Task: estimate the transition-state theory on r2SCAN+rVV10 with PBEsol's prefactor result for one adsorbed Au atom on an Mo(100) substrate (remark: this method missed its lab check on barriers; probably depends on the cell's size; the slab's magnetism may be an artefact; the prefactor is assumed, and may be tenfold off).
Answer: exchange rate per path with a surface atom at 25 °C 3.7e-09 s⁻¹, exchange rate per path with a surface atom at 100 °C 5e-05 s⁻¹, exchange rate per path with a surface atom at 250 °C 2.6 s⁻¹ and exchange rate per path with a surface atom at 400 °C 1000 s⁻¹